Calculated properties

With r2SCAN+rVV10, we obtain for HfCl4 adsorbed on a full inhibitor layer of trimethoxy(propyl)silane (bound by Si(nPr)(OMe)3 → SiC5H13O2* + CH3O*; 1.7 per nm²) on bare TiN(100) (1.78 nm² cell) (remark: its electronic state is in doubt) a nearest-neighbor distance from the molecule's Cl to inhibitor H of 2.82 Å, a vertical distance of the precursor's Hf above the undisturbed layer's highest heavy atom of 2.5 Å and a Bader charge of the adsorbate of -0.27 e.